Within ωB97M-V//ωB97X-D3(BJ), gaseous TaCl(NH2) (name: amidochlorotantalum) (remark: a ground state's spin is unsure; spin-contaminated) is found to have a Ta 6s contribution to the orbital from which the electron is removed in vertical ionisation of 55 %, a Ta 5d contribution to the orbital from which the electron is removed in vertical ionisation of 41 % and a root-mean-square orbital radius r_rms of the electron removed by vertical ionization of 1.7 Å.
gaseous TaS (name: tantalum monosulfide) was studied in ωB97M-V//ωB97X-D3(BJ) (remark: a ground state's spin is unsure), where its Ta 6s contribution to the orbital from which the electron is removed in vertical ionisation equals 76 %, its Ta 5d contribution to the orbital from which the electron is removed in vertical ionisation equals 20 % and its root-mean-square orbital radius r_rms of the electron removed by vertical ionization equals 1.8 Å.
gaseous Ta(NtBu)(NEtMe) (name: (tert-butylimido)(ethylmethylamido)tantalum) was studied in ωB97M-V//ωB97X-D3(BJ), where its Ta 6s contribution to the orbital from which the electron is removed in vertical ionisation equals 57 %, its Ta 5d contribution to the orbital from which the electron is removed in vertical ionisation equals 32 %, its ionized-orbital character not attributable to occupied free-atom shells (vertical ionization) equals 6 % and its root-mean-square orbital radius r_rms of the electron removed by vertical ionization equals 1.8 Å.
gaseous TaCl (name: tantalum monochloride) was studied in ωB97M-V//ωB97X-D3(BJ) (remark: a ground state's spin is unsure), where its Ta 6s contribution to the orbital from which the electron is removed in vertical ionisation equals 84 %, its Ta 5d contribution to the orbital from which the electron is removed in vertical ionisation equals 10 %, its ionized-orbital character not attributable to occupied free-atom shells (vertical ionization) equals 4 % and its root-mean-square orbital radius r_rms of the electron removed by vertical ionization equals 1.9 Å.
Within ωB97M-V//ωB97X-D3(BJ), gaseous Ta(SH) (name: (sulfanyl)tantalum) (remark: a ground state's spin is unsure) is found to have a Ta 6s contribution to the orbital from which the electron is removed in vertical ionisation of 75 %, a Ta 5d contribution to the orbital from which the electron is removed in vertical ionisation of 21 % and a root-mean-square orbital radius r_rms of the electron removed by vertical ionization of 1.9 Å.
Within ωB97M-V//ωB97X-D3(BJ), gaseous TaO(OMe) (name: methoxooxotantalum) (remark: spin-contaminated) is found to have a Ta 6s contribution to the orbital from which the electron is removed in vertical ionisation of 60 %, a Ta 5d contribution to the orbital from which the electron is removed in vertical ionisation of 31 %, an ionized-orbital character not attributable to occupied free-atom shells (vertical ionization) of 6 % and a root-mean-square orbital radius r_rms of the electron removed by vertical ionization of 1.7 Å.